PET-MAD-S 1.6 (machine-learned potential) gives Ir4ZnGa3 [P4/mmm] (remark: without LO-TO splitting) a highest phonon wavenumber at q = 0 (without LO–TO splitting) of 263 cm-1.

N12 predicts that VCu3 [Fm-3m] (remark: without LO-TO splitting) has a highest phonon wavenumber at q = 0 (without LO–TO splitting) of 255 cm-1.

MACE-MPA-0 (machine-learned potential) gives OsInO4 [P21/c] (remark: without LO-TO splitting) a highest phonon wavenumber at q = 0 (without LO–TO splitting) of 628 cm-1.

PET-OMAD-S (machine-learned potential) gives IrRh6In [P4/mmm] (remark: without LO-TO splitting) a highest phonon wavenumber at q = 0 (without LO–TO splitting) of 239 cm-1.

MACE-MPA-0 (machine-learned potential) predicts that Co2CuPd2PtSi6 [Pm, monoclinic] (remark: without LO-TO splitting) has a highest phonon wavenumber at q = 0 (without LO–TO splitting) of 395 cm-1.

MACE-MPA-0 (machine-learned potential) gives Co7Pt3 [Amm2, orthorhombic] (remark: without LO-TO splitting) a highest phonon wavenumber at q = 0 (without LO–TO splitting) of 219 cm-1.

HSE06+D3(BJ) gives C18H10Cl2 [P-1, triclinic] (at 2 gigapascals) (remark: without LO-TO splitting) a highest phonon wavenumber at q = 0 (without LO–TO splitting) of 3248 cm-1.

PET-OMAD-S (machine-learned potential) gives BaCaCdSb2 [Cmc21, orthorhombic] (remark: without LO-TO splitting) a highest phonon wavenumber at q = 0 (without LO–TO splitting) of 213 cm-1.

EAM (force field) predicts that Au4Ni3 [I4/mmm, tetragonal] (remark: without LO-TO splitting) has a highest phonon wavenumber at q = 0 (without LO–TO splitting) of 229 cm-1.

GGA-PBEsol gives CNRb [Pmmn, orthorhombic] (remark: without LO-TO splitting) a highest phonon wavenumber at q = 0 (without LO–TO splitting) of 2114 cm-1.

MACE-MPA-0 (machine-learned potential) predicts that B2FeIrLa [I-4m2, tetragonal] (remark: without LO-TO splitting) has a highest phonon wavenumber at q = 0 (without LO–TO splitting) of 627 cm-1.

SevenNet-0 (machine-learned potential) predicts that PdSiTi [P4/nmm, tetragonal] (remark: without LO-TO splitting) has a highest phonon wavenumber at q = 0 (without LO–TO splitting) of 340 cm-1.

HSE06 hybrid DFT predicts that CoNiZr [Cmcm, orthorhombic] (remark: without LO-TO splitting) has a highest phonon wavenumber at q = 0 (without LO–TO splitting) of 288 cm-1.

PET-OMat-S (machine-learned potential) predicts that As3Ga6InSb4 [R3m, rhombohedral] (remark: without LO-TO splitting) has a highest phonon wavenumber at q = 0 (without LO–TO splitting) of 242 cm-1.

GGA-PBEsol predicts that AlBiHRb [P3m1, trigonal] (remark: without LO-TO splitting) has a highest phonon wavenumber at q = 0 (without LO–TO splitting) of 1560 cm-1.

r²SCAN+D3(BJ) gives Xe [P63/mmc] (at 1.5 GPa) (remark: without LO-TO splitting) a highest phonon wavenumber at q = 0 (without LO–TO splitting) of 72 cm-1.

PET-OMat-S+D3(BJ) (machine-learned potential) gives I6KTa [C2/m, monoclinic] (remark: without LO-TO splitting) a highest phonon wavenumber at q = 0 (without LO–TO splitting) of 162 cm-1.

PET-MAD-S 1.6+D3(BJ) (machine-learned potential) gives AgAu2PSe4 [I-42m, tetragonal] (remark: without LO-TO splitting) a highest phonon wavenumber at q = 0 (without LO–TO splitting) of 344 cm-1.

SevenNet-l3i5 (machine-learned potential) gives CGa2GeNb4 [P-3m1, trigonal] (remark: doubtful: it relaxed to a cell whose proportions differ from the given one's by over 8%; without LO-TO splitting) a highest phonon wavenumber at q = 0 (without LO–TO splitting) of 532 cm-1.

PET-OMAD-S (machine-learned potential) predicts that In2N7Sc5 [C2/m, monoclinic] (C2/m ordering, 38% unlike pairs) (remark: without LO-TO splitting) has a highest phonon wavenumber at q = 0 (without LO–TO splitting) of 619 cm-1.

GGA-PBEsol predicts that CoCuIn [I4mm, tetragonal] (remark: without LO-TO splitting) has a highest phonon wavenumber at q = 0 (without LO–TO splitting) of 210 cm-1.

r2SCAN meta-GGA predicts that LiOsSnV [F-43m, cubic] (remark: without LO-TO splitting) has a highest phonon wavenumber at q = 0 (without LO–TO splitting) of 426 cm-1.

PET-OMAD-S+D3(BJ) (machine-learned potential) gives C7H3IN4 [P21, monoclinic] (at 1.5 gigapascals) (remark: without LO-TO splitting) a highest phonon wavenumber at q = 0 (without LO–TO splitting) of 3128 cm-1.

HSE06 hybrid DFT gives Cu4RuTa [F-43m, cubic] (remark: without LO-TO splitting) a highest phonon wavenumber at q = 0 (without LO–TO splitting) of 389 cm-1.